Relaxed structures from a DFT study of the recoil ejection of H2O from the surface of α-cristobalite SiO2(101) with 4.9 F per nm², then modified (added HF: 1.2 per nm²)

They can include metastable forms, forms that only their symmetry keeps from distorting, and reference structures, such as a clean host or a free molecule. Many lattices were held, and may come from another functional. Learned potentials proposed many of the starting structures, and made any amorphous part.

A slab (10 F, 10 H, 56 O and 32 Si atoms), relaxed in r2SCAN with the first 40 atoms held:
108
Lattice="12.8567 0 0 -2.0524 12.6918 0 0 0 23" pbc="T T F"
H 7.08 2.814 2
H 3.353 5.987 2
H -0.375 9.16 2
H 8.755 12.333 2
H 1.73 0.184 2.474
H 10.859 3.357 2.474
H 7.132 6.53 2.474
H 3.405 9.703 2.474
O 5.86 1.102 3.332
O 2.133 4.275 3.332
O 11.262 7.448 3.332
O 7.535 10.621 3.332
Si 6.589 2.542 3.355
Si 2.862 5.715 3.355
Si -0.866 8.888 3.355
Si 8.264 12.061 3.355
Si 2.254 0.295 3.843
O 9.267 0.518 3.773
Si 11.383 3.467 3.843
O 5.539 3.691 3.773
Si 7.656 6.64 3.843
O 1.812 6.864 3.773
Si 3.929 9.813 3.843
O 10.941 10.037 3.773
O 0 2.816 3.898
O 9.129 5.989 3.898
O 5.402 9.162 3.898
O 1.675 12.335 3.898
Si 5.232 0.017 4.345
O 2.383 1.84 4.29
Si 1.505 3.19 4.345
O 11.512 5.013 4.29
Si 10.634 6.363 4.345
O 7.785 8.186 4.29
Si 6.907 9.536 4.345
O 4.058 11.358 4.29
O 7.806 2.577 4.414
O 4.078 5.75 4.414
O 0.351 8.923 4.414
O 9.481 12.096 4.414
Si 9.105 1.72 4.841
Si 5.376 4.894 4.846
Si 1.651 8.065 4.849
O 10.405 2.678 4.865
O 6.681 5.848 4.866
O 2.954 9.022 4.863
Si 10.778 11.235 4.855
O -0.776 12.192 4.862
O 5.252 0.643 5.838
O 1.542 3.826 5.831
O 6.94 10.16 5.839
O 10.607 6.932 5.854
O 8.92 1.111 6.323
O 5.182 4.322 6.342
O 1.488 7.49 6.351
O 10.603 10.659 6.358
Si 4.688 0.406 7.329
Si 0.993 3.62 7.333
O 1.87 11.677 7.347
O 0.198 2.216 7.363
Si 10.186 6.776 7.404
Si 6.434 9.996 7.357
O 5.834 8.515 7.528
O 3.662 1.578 7.739
O -0.007 4.813 7.737
O 9.445 5.373 7.665
F 9.15 7.935 7.7
O 5.293 11.095 7.696
Si 9.531 1.276 7.809
O 7.297 3.821 7.846
Si 5.818 4.467 7.822
Si 2.137 7.675 7.825
Si -1.649 10.868 7.846
O 11.004 0.617 7.891
O 3.634 7.078 7.861
O -0.205 10.165 7.976
O 9.695 2.831 8.202
O 2.229 9.234 8.229
O -1.463 12.444 8.169
Si 12.503 1.046 8.312
O 5.976 6.01 8.266
O 11.51 6.966 8.286
Si 1.314 10.545 8.346
O 5.895 0.444 8.403
O 2.221 3.641 8.384
Si 8.772 4.128 8.414
Si 5.126 7.365 8.392
O 7.633 10.287 8.387
O 8.516 0.534 8.814
Si 3.514 2.781 8.805
O 4.839 3.694 8.844
Si -0.147 6.028 8.796
Si 5.157 12.29 8.78
O 1.215 6.882 8.881
O 10.217 10.219 8.941
Si 8.737 10.343 9.529
F 12.527 1.559 9.804
F 1.4 11.097 9.824
F 5.087 7.818 9.905
F 8.646 4.37 9.974
F 3.289 2.197 10.25
F -0.434 5.425 10.221
F 4.992 11.683 10.226
F 8.61 11.688 10.342
O 9.799 6.791 10.516
F 8.467 9.198 10.584
H 9.24 7.513 10.825
H 9.492 5.999 10.972
